Compound; Symmetry; System; Theory; Result
SSn; Pnma; (010) surface, t_film = 6.0 Å; DFT-PBEsol; "mean distance to the nearest neighbour 2.494 Å; distance between the film's outermost nuclei 3.694 Å; shortest distance between two atoms 2.421 Å"
CaF2-type CoSi2; -; neutral Co-on-Si antisite defect (Co_Si), supercell size: 24 atoms; DFT-PBE; "mean outward shift of the defect site's first shell of neighbours -0.012 Å; largest shift of a host atom 0.013 Å"